First-principles data

Crystal	Symmetry	Method	Result	experiment
calcium metagermanate	R-3c, #167	a calculation of effective masses (r²SCAN on HSE06's structure, without spin-orbit coupling)	effective hole mass m$_{h}$* along the direction of smallest mass 1.61 m_0; maximum eigenvalue of the hole effective-mass tensor 1.95 m_0; energy separation to the next band at the valence band maximum 0.92 eV; closest approach in energy of the next band to the lowest conduction band in the vicinity of the CBM 3.98 eV; minimum VB1–VB2 splitting over states near the VBM 0.52 eV	-
AgAuCl4	C2/c	a calculation of effective masses (r²SCAN on HSE06+D3's structure, without spin-orbit coupling)	effective hole mass m$_{h}$* along the direction of smallest mass 1.11 m_0; maximum eigenvalue of the hole effective-mass tensor 3.57 m_0; energy separation to the next band at the valence band maximum 0.23 eV; closest approach in energy of the next band to the lowest conduction band in the vicinity of the CBM 0.25 eV; minimum VB1–VB2 splitting over states near the VBM 0.13 eV	-
rhombohedral Ba$_{2}$BiSbO$_{6}$	-	a calculation of effective masses (r²SCAN on HSE06's structure, without spin-orbit coupling)	effective hole mass m$_{h}$* along the direction of smallest mass 0.81 m_0; maximum eigenvalue of the hole effective-mass tensor 0.83 m_0; energy separation to the next band at the valence band maximum 1.18 eV; closest approach in energy of the next band to the lowest conduction band in the vicinity of the CBM 2.23 eV; minimum VB1–VB2 splitting over states near the VBM 1.09 eV	-
SrAcAlGeO6	F-43m	a calculation of effective masses (r²SCAN on HSE06's structure, without spin-orbit coupling)	effective hole mass m$_{h}$* along the direction of smallest mass 1.76 m_0; maximum eigenvalue of the hole effective-mass tensor 1.76 m_0; energy separation to the next band at the valence band maximum 0.00 eV; closest approach in energy of the next band to the lowest conduction band in the vicinity of the CBM 1.62 eV; minimum VB1–VB2 splitting over states near the VBM 0.00 eV	-
TlNbO$_{4}$	P2/c, #13	a calculation of effective masses (r²SCAN on HSE06's structure, without spin-orbit coupling)	effective hole mass m$_{h}$* along the direction of smallest mass 1.47 m_0; maximum eigenvalue of the hole effective-mass tensor 3.23 m_0; energy separation to the next band at the valence band maximum 0.11 eV; closest approach in energy of the next band to the lowest conduction band in the vicinity of the CBM 0.20 eV; minimum VB1–VB2 splitting over states near the VBM 0.00 eV	-
indium telluride chloride	Pnnm, #58	a calculation of effective masses (r²SCAN on HSE06+D3's structure, without spin-orbit coupling)	effective hole mass m$_{h}$* along the direction of smallest mass 0.67 m_0; maximum eigenvalue of the hole effective-mass tensor 1.30 m_0; energy separation to the next band at the valence band maximum 0.03 eV; closest approach in energy of the next band to the lowest conduction band in the vicinity of the CBM 0.34 eV; minimum VB1–VB2 splitting over states near the VBM 0.00 eV	-
CuGe$_{2}$N$_{3}$	Cmc2$_{1}$, #36	a calculation of effective masses (r²SCAN on HSE06's structure, without spin-orbit coupling)	effective hole mass m$_{h}$* along the direction of smallest mass 4.53 m_0; maximum eigenvalue of the hole effective-mass tensor 12.02 m_0; energy separation to the next band at the valence band maximum 0.17 eV; min[E$_{CB2}$(k) − E$_{CB1}$(k)] for k near the CBM (r2SCAN) 2.33 eV; minimum VB1–VB2 splitting over states near the VBM 0.01 eV	-
NaSrInO$_{3}$	C2/m, #12	a calculation of effective masses (r²SCAN on HSE06's structure, without spin-orbit coupling)	effective hole mass m$_{h}$* along the direction of smallest mass 0.94 m_0; maximum eigenvalue of the hole effective-mass tensor 15.95 m_0; energy separation to the next band at the valence band maximum 0.11 eV; closest approach in energy of the next band to the lowest conduction band in the vicinity of the CBM 3.64 eV; minimum VB1–VB2 splitting over states near the VBM 0.00 eV	-
Zn$_{2}$AlSbSe$_{2}$	Imm2, #44	a calculation of effective masses (r²SCAN on HSE06's structure, without spin-orbit coupling)	effective hole mass m$_{h}$* along the direction of smallest mass 0.14 m_0; energy separation to the next band at the valence band maximum 0.43 eV; closest approach in energy of the next band to the lowest conduction band in the vicinity of the CBM 1.56 eV; minimum VB1–VB2 splitting over states near the VBM 0.34 eV; average effective mass of the heavier carrier (r2SCAN) 0.37 m_0	-
ZrNBr	Pmmn	r²SCAN+D4	effective hole mass m$_{h}$* along the direction of smallest mass 0.41 m_0; maximum eigenvalue of the hole effective-mass tensor 14.76 m_0; energy separation to the next band at the valence band maximum 0.50 eV; average in-plane hole effective mass 0.57 m_0	-
CuAlAsI	R3m, #160	a calculation of effective masses (r²SCAN on HSE06's structure, without spin-orbit coupling)	effective hole mass m$_{h}$* along the direction of smallest mass 0.44 m_0; maximum eigenvalue of the hole effective-mass tensor 1.24 m_0; energy separation to the next band at the valence band maximum 0.00 eV; closest approach in energy of the next band to the lowest conduction band in the vicinity of the CBM 1.17 eV; minimum VB1–VB2 splitting over states near the VBM 0.00 eV; average effective mass of the heavier carrier (r2SCAN) 0.77 m_0	-
ZnAl2S4	Fd-3m	a calculation of effective masses (r²SCAN on HSE06's structure, without spin-orbit coupling)	effective hole mass m$_{h}$* along the direction of smallest mass 0.75 m_0; maximum eigenvalue of the hole effective-mass tensor 0.75 m_0; energy separation to the next band at the valence band maximum 0.39 eV; min[E$_{CB2}$(k) − E$_{CB1}$(k)] for k near the CBM (r2SCAN) 0.00 eV; minimum VB1–VB2 splitting over states near the VBM 0.00 eV; absolute CBM offset between spin channels 0.00 eV	-
Ba2HfSnO6	P4/mmm	a calculation of effective masses (r²SCAN on HSE06's structure, without spin-orbit coupling)	effective hole mass m$_{h}$* along the direction of smallest mass 1.42 m_0; maximum eigenvalue of the hole effective-mass tensor 2.51 m_0; energy separation to the next band at the valence band maximum 0.00 eV; closest approach in energy of the next band to the lowest conduction band in the vicinity of the CBM 0.97 eV; minimum VB1–VB2 splitting over states near the VBM 0.00 eV; absolute CBM offset between spin channels 0.00 eV	-
Sn$_{2}$SeS	Pmc2$_{1}$, #26	a calculation of effective masses (r²SCAN on HSE06's structure, without spin-orbit coupling)	effective hole mass m$_{h}$* along the direction of smallest mass 0.32 m_0; maximum eigenvalue of the hole effective-mass tensor 1.10 m_0; energy separation to the next band at the valence band maximum 0.54 eV; closest approach in energy of the next band to the lowest conduction band in the vicinity of the CBM 0.49 eV; minimum VB1–VB2 splitting over states near the VBM 0.27 eV; absolute CBM offset between spin channels 0.00 eV	-
NbNS	Pmmn, #59	r²SCAN+D4	effective hole mass m$_{h}$* along the direction of smallest mass 0.14 m_0; maximum eigenvalue of the hole effective-mass tensor 2.18 m_0; energy separation to the next band at the valence band maximum 0.35 eV; average in-plane hole effective mass 0.17 m_0	-
wurtzite cadmium sulfide	P6$_{3}$mc, #186	a calculation of effective masses (r²SCAN on HSE06+D3's structure, without spin-orbit coupling)	effective hole mass m$_{h}$* along the direction of smallest mass 1.08 m_0; maximum eigenvalue of the hole effective-mass tensor 1.44 m_0; energy separation to the next band at the valence band maximum 0.00 eV; closest approach in energy of the next band to the lowest conduction band in the vicinity of the CBM 1.48 eV; minimum VB1–VB2 splitting over states near the VBM 0.00 eV	hole mass = 0.8 m_e (wurtzite)
CaLuON	P4/mmm, #123	a calculation of effective masses (r²SCAN on HSE06's structure, without spin-orbit coupling)	effective hole mass m$_{h}$* along the direction of smallest mass 0.25 m_0; maximum eigenvalue of the hole effective-mass tensor 3.08 m_0; energy separation to the next band at the valence band maximum 0.00 eV; closest approach in energy of the next band to the lowest conduction band in the vicinity of the CBM 2.33 eV; minimum VB1–VB2 splitting over states near the VBM 0.00 eV; absolute CBM offset between spin channels 0.00 eV	-
PbSiTeO6	P312	a calculation of effective masses (r²SCAN on HSE06's structure, without spin-orbit coupling)	effective hole mass m$_{h}$* along the direction of smallest mass 0.42 m_0; maximum eigenvalue of the hole effective-mass tensor 1.03 m_0; energy separation to the next band at the valence band maximum 1.46 eV; closest approach in energy of the next band to the lowest conduction band in the vicinity of the CBM 2.31 eV; minimum VB1–VB2 splitting over states near the VBM 1.27 eV; absolute CBM offset between spin channels 0.00 eV	-
Cd$_{2}$ScSbO$_{6}$	R3, #146	a calculation of effective masses (r²SCAN on HSE06's structure, without spin-orbit coupling)	effective hole mass m$_{h}$* along the direction of smallest mass 2.38 m_0; maximum eigenvalue of the hole effective-mass tensor 3.23 m_0; energy separation to the next band at the valence band maximum 0.00 eV; closest approach in energy of the next band to the lowest conduction band in the vicinity of the CBM 2.52 eV; minimum VB1–VB2 splitting over states near the VBM 0.00 eV	-
clinopyroxene NaInGe$_{2}$O$_{6}$	-	a calculation of effective masses (r²SCAN on HSE06's structure, without spin-orbit coupling)	effective hole mass m$_{h}$* along the direction of smallest mass 2.58 m_0; maximum eigenvalue of the hole effective-mass tensor 10.06 m_0; energy separation to the next band at the valence band maximum 0.17 eV; closest approach in energy of the next band to the lowest conduction band in the vicinity of the CBM 2.78 eV; minimum VB1–VB2 splitting over states near the VBM 0.06 eV; absolute CBM offset between spin channels 0.00 eV	-
CsNaO	P4/nmm	a calculation of effective masses (r²SCAN on HSE06's structure, without spin-orbit coupling)	effective hole mass m$_{h}$* along the direction of smallest mass 3.19 m_0; energy separation to the next band at the valence band maximum 0.00 eV; closest approach in energy of the next band to the lowest conduction band in the vicinity of the CBM 1.53 eV; minimum VB1–VB2 splitting over states near the VBM 0.00 eV	-
GaSeCl	P63mc	a calculation of effective masses (r²SCAN on HSE06+D3's structure, without spin-orbit coupling)	effective hole mass m$_{h}$* along the direction of smallest mass 0.99 m_0; maximum eigenvalue of the hole effective-mass tensor 3.45 m_0; energy separation to the next band at the valence band maximum 0.00 eV; closest approach in energy of the next band to the lowest conduction band in the vicinity of the CBM 0.41 eV; minimum VB1–VB2 splitting over states near the VBM 0.00 eV	-
Na2CO3	C2/m	a calculation of effective masses (r²SCAN on HSE06's structure, without spin-orbit coupling)	effective hole mass m$_{h}$* along the direction of smallest mass 2.03 m_0; maximum eigenvalue of the hole effective-mass tensor 42.6 m_0; energy separation to the next band at the valence band maximum 0.14 eV; min[E$_{CB2}$(k) − E$_{CB1}$(k)] for k near the CBM (r2SCAN) 1.44 eV; minimum VB1–VB2 splitting over states near the VBM 0.03 eV; absolute CBM offset between spin channels 0.00 eV	-
lead indium tantalate	R3, #146	a calculation of effective masses (r²SCAN on HSE06's structure, without spin-orbit coupling)	effective hole mass m$_{h}$* along the direction of smallest mass 1.42 m_0; maximum eigenvalue of the hole effective-mass tensor 1.99 m_0; energy separation to the next band at the valence band maximum 0.68 eV; closest approach in energy of the next band to the lowest conduction band in the vicinity of the CBM 1.06 eV; minimum VB1–VB2 splitting over states near the VBM 0.24 eV; absolute CBM offset between spin channels 0.00 eV	-
α-gallium nitride	-	a calculation of effective masses (r²SCAN on HSE06's structure, without spin-orbit coupling)	effective hole mass m$_{h}$* along the direction of smallest mass 1.48 m_0; maximum eigenvalue of the hole effective-mass tensor 1.60 m_0; energy separation to the next band at the valence band maximum 0.00 eV; closest approach in energy of the next band to the lowest conduction band in the vicinity of the CBM 2.36 eV; minimum VB1–VB2 splitting over states near the VBM 0.00 eV	hole mass = 0.6 m_e (hexagonal, 298 K)
WMoTe4	P-6m2	a calculation of effective masses (r²SCAN on HSE06+D3's structure, without spin-orbit coupling)	effective hole mass m$_{h}$* along the direction of smallest mass 1.05 m_0; maximum eigenvalue of the hole effective-mass tensor 3.16 m_0; energy separation to the next band at the valence band maximum 0.34 eV; closest approach in energy of the next band to the lowest conduction band in the vicinity of the CBM 0.55 eV; minimum VB1–VB2 splitting over states near the VBM 0.01 eV	-
In$_{2}$TeSe	P6$_{3}$mc, #186	a calculation of effective masses (r²SCAN on HSE06's structure, without spin-orbit coupling)	effective hole mass m$_{h}$* along the direction of smallest mass 0.20 m_0; maximum eigenvalue of the hole effective-mass tensor 2.413 m_0; energy separation to the next band at the valence band maximum 0.37 eV; max(⟨m$_{e}$*⟩, ⟨m$_{h}$*⟩) 0.51 m_0	-
zinc indium selenide	P6$_{3}$mc, #186	a calculation of effective masses (r²SCAN on HSE06+D3's structure, without spin-orbit coupling)	effective hole mass m$_{h}$* along the direction of smallest mass 0.51 m_0; energy separation to the next band at the valence band maximum 0.00 eV; closest approach in energy of the next band to the lowest conduction band in the vicinity of the CBM 0.63 eV; minimum VB1–VB2 splitting over states near the VBM 0.00 eV	-
HgTaO3	C2/m	a calculation of effective masses (r²SCAN on HSE06's structure, without spin-orbit coupling)	effective hole mass m$_{h}$* along the direction of smallest mass 0.82 m_0; maximum eigenvalue of the hole effective-mass tensor 11.12 m_0; energy separation to the next band at the valence band maximum 0.75 eV; closest approach in energy of the next band to the lowest conduction band in the vicinity of the CBM 0.95 eV; minimum VB1–VB2 splitting over states near the VBM 0.60 eV	-
Li8SnO6	R-3	a calculation of effective masses (r²SCAN on HSE06's structure, without spin-orbit coupling)	effective hole mass m$_{h}$* along the direction of smallest mass 2.43 m_0; maximum eigenvalue of the hole effective-mass tensor 6.10 m_0; energy separation to the next band at the valence band maximum 0.23 eV; closest approach in energy of the next band to the lowest conduction band in the vicinity of the CBM 3.43 eV; minimum VB1–VB2 splitting over states near the VBM 0.00 eV	-
LiBeAs	Pnma, #62	a calculation of effective masses (r²SCAN on HSE06's structure, without spin-orbit coupling)	effective hole mass m$_{h}$* along the direction of smallest mass 0.30 m_0; maximum eigenvalue of the hole effective-mass tensor 1.91 m_0; energy separation to the next band at the valence band maximum 0.06 eV; closest approach in energy of the next band to the lowest conduction band in the vicinity of the CBM 0.00 eV; minimum VB1–VB2 splitting over states near the VBM 0.00 eV; average effective mass of the heavier carrier (r2SCAN) 0.58 m_0	-
GaSI	Pca21	a calculation of effective masses (r²SCAN on HSE06+D3's structure, without spin-orbit coupling)	effective hole mass m$_{h}$* along the direction of smallest mass 1.45 m_0; maximum eigenvalue of the hole effective-mass tensor 12.89 m_0; energy separation to the next band at the valence band maximum 0.04 eV; closest approach in energy of the next band to the lowest conduction band in the vicinity of the CBM 0.18 eV; minimum VB1–VB2 splitting over states near the VBM 0.00 eV	-